Simulation summary

monoclinic HfO2 (P21/c), Te on O's site, on the O site with 3 Hf neighbours at a mean 2.08 Å, net spin 0 μB at charge +2 and 1 μB at charge +1 by HSE (remark: it has rearranged away from the named sites; one charge is never the lowest (negative U)) => mass-weighted displacement ΔQ between the charge states (+2/+1) 5.68 amu^½ Å, largest displacement of an atom between the charge states (+2/+1) 0.36 Å
beta-silicon nitride (P63/m, #176), Rh at an interstitial site, net spin 1 μB at charge 0 and 0 μB at charge -1 by DD-r2SCAN => mass-weighted displacement ΔQ between the charge states (0/-1) 4.84 amu^½ Å, largest displacement of an atom between the charge states (0/-1) 0.45 Å